DFT results

crystal	space group	case	functional	remark	smallest-magnitude principal value of the ⁹¹Zr hyperfine tensor [MHz]	A(⁹¹Zr) principal value (middle in magnitude) [MHz]	A(⁹¹Zr) principal value (largest in magnitude) [MHz]
monoclinic ZrO2	P21/c	interstitial O, charge +1, spin 1/2, about C1 symmetry, nucleus: Zr with 8 O at 2.10 to 2.30 Å, 2.19 Å from the atom with the most spin	HSE	this charge is never the stable one; the isotropic part is numerically unsure by about 3 MHz; the isotropic part lacks core polarization	8.63	9.27	9.66
quartz (silica)	P3₂21	zirconium–hydrogen defect pair (Zr_Si–Hᵢ), charge 0, spin 1/2, about C1 symmetry, nucleus: Zr with 4 O at 1.93 to 2.19 Å, part of the defect and with the most spin	HSE	hardly checked against measurements for such a metal; this charge is never the stable one; much of the isotropic part may be the PAW potential's error; the isotropic part is numerically unsure by about 3 MHz; the orbital term is left out, and may be large; the isotropic part lacks core polarization	-286	-310	-335
HZO (HfZrO₄)	Pc	nitrogen replacing oxygen (N_O), polar orthorhombic phase, Hf and Zr in alternate (001) planes, charge +2, spin 1/2, on the O site with 2 Hf and 1 Zr at a mean 2.11 Å, about C1 symmetry, nucleus: Zr with 6 O at 2.05 to 2.23 Å and 1 N at 2.22 Å, 2.22 Å from the atom with the most spin	HSE	the isotropic part is numerically unsure by about 3 MHz; the isotropic part lacks core polarization	6.26	6.78	6.99